* Al₃Mg (101) (space group No. 123): r²SCAN surface energy per unit area 0.90 J m-2
* GeB₃₉As₃₇Te (0001) (space group No. 143): r²SCAN (remark: may be polar) surface energy per unit area 2.05 J m-2
* Al₃MgGeN₅ (102) (space group No. 4): GGA-PBEsol surface energy per unit area 2.03 J m-2
* KHI2 (space group Pmn21): r²SCANh formation enthalpy -0.85 eV atom⁻¹